Calculated properties

With optB88-vdW//rev-vdW-DF2, we obtain for SiH3Cl adsorbed on Si-terminated PtSi(011) (b < a < c) precovered with 6.3 Cl nm⁻² (surface cell area 1.58 nm²) (remark: the same calculation in rev-vdW-DF2 missed its lab check on clean surfaces) an adsorbate binding energy (negative = attractive) of -0.36 eV and a weakening of adsorption relative to the clean surface (positive if weaker) of 0.03 eV.
Calculations on the aluminum–magnesium complex (Al_Si–Mg_Si) in beta-Si3N4 (lowest-energy configuration for each charge state) with DD-r²SCAN (remark: not checked against measurements) yield a defect relaxation volume for q = 0 of 10.9 Å³.
With HISS, we obtain for gallium-site sodium (Na_Ga) in β-Ga2O3 (Ga sublattice position coordinated by 6 O atoms, mean separation 2.00 Å, total spin magnetization 1 μB (charge state -1), 0 μB (charge state -2)) (remark: such values missed their lab check) a structural relaxation energy of the q = -1 state from the atomic positions of the q = -2 state of 1.35 eV, a S (q = -1, from the q = -2 geometry) of 36, an effective harmonic phonon energy of the q = -1 potential energy curve in the -1/-2 configuration coordinate diagram of 32 meV, a structural relaxation energy of the q = -2 state from the atomic positions of the q = -1 state of 1.48 eV, a S (q = -2, from the q = -1 geometry) of 35 and an effective harmonic phonon energy of the q = -2 potential energy curve in the -1/-2 configuration coordinate diagram of 38 meV.
Calculations on niobium-doped rutile GeO2 (P42/mnm), 6.25% Ge-site substitution, 2.2×10²¹ cm⁻³ (periodically repeated neutral dopants, lattice constants fixed at the undoped r2SCAN values, no SOC) with TASK on r²SCAN geometries (remark: not checked against measurements) yield a proportion of the CBM wavefunction residing on Nb of 0.6 % and an Ec(minority spin) − Ec(majority spin) of 0.024 eV.
Calculations on an O atom (bonded to 4 Ga at 1.83 to 2.10 Å) in amorphous In-Ga oxide (In:Ga = 1:2) (defect-free, quenched sample 8) with DFT (r2SCAN) (remark: such values missed their lab check; a learned potential made the glass) yield a C_Q (e²qQ/h) of ¹⁷O of -2.84 MHz and an EFG tensor asymmetry of 0.53.
Calculations on InAlP2 (P-4m2) containing 1.4×10²¹ Ge atoms/cm³ in place of 12.5% of the Al atoms (ordered alloy host at its undoped r2SCAN lattice constants, with a periodic neutral impurity array) with DFT (r2SCAN) (remark: not checked against measurements) yield a mean linear strain ε_lin if the fixed-cell constraint were released of 0.255 %, a c-axis lattice strain upon cell relaxation of 0.042 %, a strain normal to the c axis if the cell were allowed to relax of 0.362 %, a fractional lattice constant change divided by dopant number density of 1.88 Å³ and a theoretical shift in band-gap energy when only the dopants' lattice strain is included of 0.024 eV.
With detailed balance with unit sticking on r²SCAN+rVV10//rev-vdW-DF2, we obtain for EtCpH adsorbed on Al/Ru-terminated RuAl(110) (EtCpH: 1-ethylcyclopentadiene) (remark: the same calculation in rev-vdW-DF2 missed its lab check on binding energies; the slab's lower magnetic state isn't used) a log10(kd/s⁻¹) for desorption at 200 °C of -6.1, a log10(kd/s⁻¹) for desorption at 300 °C of -1.8 and a log10(kd/s⁻¹) for desorption at 400 °C of 1.3.
With rev-vdW-DF2, we obtain for the splitting of surface-bound CH3OH into surface-bound CH2OH and one hydrogen adatom on iridium (211) precovered with methylcyclopentadienyl at an areal density of 1.6 nm⁻² (surface cell area 1.82 nm²) a stretched C-H bond length in the TS geometry (bond breaking) of 1.39 Å, a TS imaginary mode frequency with a frozen slab (absolute value) of 694 cm^-1, a q_ads(TS), net Bader charge of 0.02 e and a zero-point vibrational energy correction to the forward reaction barrier of -0.13 eV.